DFT results

Sn2Ge3Se5 [Immm, #71], +3% biaxial strain in the (001) plane | GGA-PBEsol | energy difference ΔE with respect to the unstrained lattice: 14.92 meV per atom | mean biaxial stress (tension positive): 3.335 GPa